Calculated properties

AgAl3 (space group P4/nmm) / r2SCAN meta-GGA / cell length a: 2.858 Å / c-axis lattice parameter: 15.92 Å / calculated density: 4.821 g/cm^3 / average nearest-neighbour interatomic distance: 2.827 Å